Calculated properties

Q: What does TASK give for InGa2P3 [R3] (at 4.5 GPa)?
A: The hole mass (harmonic mean over directions) is 0.310 m_e.

Q: What does GGA-PBEsol give for MgZn2O3 [P3m1] (at 12 GPa) (remark: doubtful)?
A: The hole mass (harmonic mean over directions) is 0.655 m_e.

Task: estimate the RPBE result for CaSb2O6 [P-31m] (on the lattice of PbSb2O6) (remark: doubtful).
Answer: hole mass (harmonic mean over directions) 4.934 m_e

Q: What does optB88-vdW give for LaAgTa2O7 [I-4m2]?
A: The hole mass (harmonic mean over directions) is 4.016 m_e.

Task: estimate the GGA-PBEsol result for ordered Sn0.25Si0.75O2 [C2] (remark: doubtful).
Answer: hole mass (harmonic mean over directions) 3.673 m_e

Q: What does vdW-DF-C09 give for GeSnSi4N8 [P1] (remark: doubtful)?
A: The hole mass (harmonic mean over directions) is 1.293 m_e.

Task: estimate the GGA-PBEsol result for La3Ti2N3O4 [I-4m2] (-1% uniaxial strain along [001]).
Answer: hole mass (harmonic mean over directions) 0.536 m_e, energy relative to the unstrained cell 0.940 meV/atom and uniaxial stress, positive in tension -2.215 GPa

Q: What does r²SCAN give for K4Cl3Br [R-3m]?
A: The hole mass (harmonic mean over directions) is 2.291 m_e, the shear modulus (Hill average) is 9.94 GPa, the Young's modulus (Hill average) is 25.24 GPa, the elastic constant C11 is 30.85 GPa and the elastic constant C12 is 9.85 GPa.

Q: What does optB88-vdW give for In2GaAl2Sb5 [Cm] (remark: doubtful: the gap is so narrow that the bands may be inverted)?
A: The hole mass (harmonic mean over directions) is 0.045 m_e.

Q: What does r²SCAN give for LuGaAl2O6 [R3]?
A: The hole mass (harmonic mean over directions) is 3.087 m_e.

Task: estimate the GGA-PBEsol result for CdZnSiO4 [Pmc21].
Answer: hole mass (harmonic mean over directions) 1.330 m_e

Q: What does LDA give for Ta3N5 [Imm2] (+1.5% biaxial strain in the (001) plane)?
A: The hole mass (harmonic mean over directions) is 1.176 m_e, the energy relative to the unstrained cell is 8.425 meV/atom and the mean in-plane stress, positive in tension is 8.066 GPa.

Q: What does WC give for CaPbHfTiO6 [Pm] (remark: doubtful: the cell's symmetry or starting geometry may have kept it from a lower structure)?
A: The hole mass (harmonic mean over directions) is 1.619 m_e.

Q: What does GGA-PBEsol give for BaSc2SnO6 [R32] (remark: doubtful)?
A: The hole mass (harmonic mean over directions) is 1.425 m_e.

Q: What does GGA-PBE give for KLi7O4 [P-43m]?
A: The hole mass (harmonic mean over directions) is 3.403 m_e.

Task: estimate the SCAN result for ordered Sn0.5Si0.5O2 [Pmn2_1].
Answer: hole mass (harmonic mean over directions) 1.544 m_e

Task: estimate the GGA-PBE result for LiAgTaNbO6 [R3] (+2% uniaxial strain along [1-100]) (remark: doubtful).
Answer: hole mass (harmonic mean over directions) 1.812 m_e

Task: estimate the GGA-PBEsol result for Zn5SSe3Te [Imm2] (+3% biaxial strain in the (001) plane, other dimensions held).
Answer: hole mass (harmonic mean over directions) 0.223 m_e, energy relative to the unstrained cell 16.21 meV/atom and mean in-plane stress, positive in tension 3.717 GPa

Task: estimate the BLYP result for ZrSi2O6 [C222] (at 4 GPa) (remark: doubtful).
Answer: hole mass (harmonic mean over directions) 1.843 m_e

Task: estimate the GGA-PBE result for Zn2SnGeN4 [Pc] (remark: doubtful: the differences between the cells may be largely numerical noise or rounding).
Answer: hole mass (harmonic mean over directions) 0.274 m_e

Q: What does r²SCAN give for Sn2GeSiO8 [I-4] (remark: doubtful)?
A: The hole mass (harmonic mean over directions) is 9.033 m_e.

Q: What does LDA+U give for CSiO4 [P21]?
A: The hole mass (harmonic mean over directions) is 2.485 m_e.

Task: estimate the LDA result for ordered W0.75Mo0.25Se2 [P-6m2] (+2% uniaxial strain along [11-20]).
Answer: hole mass (harmonic mean over directions) 0.893 m_e

Q: What does GFN1-xTB (tight binding) give for 3C-SiC (+1.5% biaxial strain in the (001) plane)?
A: The hole mass (harmonic mean over directions) is 0.835 m_e, the energy relative to the unstrained cell is 5.431 meV/atom and the mean in-plane stress, positive in tension is 5.077 GPa.
Experimentally, unstrained SiC (3C, F-43m) has a hole mass of 0.45 m_e.

Q: What does vdW-DF2 give for SrZrO3 [Cm] (on the lattice of CaZrO3)?
A: The hole mass (harmonic mean over directions) is 3.158 m_e.

Task: estimate the RPBE result for CdPbTe2 [R3m].
Answer: hole mass (harmonic mean over directions) 0.472 m_e

Q: What does PBE+D3(BJ) give for CrO3 [Ama2] (remark: doubtful)?
A: The hole mass (harmonic mean over directions) is 2.540 m_e.

Q: What does PBE+D3(BJ) give for Mg2Zn2TeSe3 [Fmm2] (+1.5% biaxial strain in the (001) plane)?
A: The hole mass (harmonic mean over directions) is 0.343 m_e.

Task: estimate the rSCAN result for GaAlPAs [Pmm2] (-1.6% uniaxial strain along [010]).
Answer: hole mass (harmonic mean over directions) 0.245 m_e, energy relative to the unstrained cell 2.354 meV/atom and uniaxial stress, positive in tension -2.187 GPa

Task: estimate the GGA-PBEsol result for SiO2 [C2] (-1% uniaxial strain along [010]) (remark: doubtful).
Answer: hole mass (harmonic mean over directions) 4.615 m_e

Task: estimate the PBE+D3(BJ) result for Al4Se3S [R3m].
Answer: hole mass (harmonic mean over directions) 0.460 m_e

Task: estimate the GGA-PBEsol result for La4Zr3O12 [R-3] (+1% biaxial strain in the (0001) plane).
Answer: hole mass (harmonic mean over directions) 1.074 m_e, energy relative to the unstrained cell 2.758 meV/atom and mean in-plane stress, positive in tension 3.407 GPa